Simulation summary

interstitial H atom close to the interface between SiO2 and 4H-SiC(1-100), 1.8 Å into the 4H-SiC from interface 2, bonded to 1 Si at charge +1, bonded to 1 Si at charge -1
functional: TASK
remark: one site in one model; includes a wider rearrangement of the stack; involves a charge that breaks a bond of the interface's own; the defect moves or rebonds away from this site; the same calculation in HSE06 missed its lab check
trap energy E_T − E_V for the +1/0 transition, with E_V of 4H-SiC: 0.15 eV
trap energy E_T − E_V for the 0/-1 transition, with E_V of 4H-SiC: 1.65 eV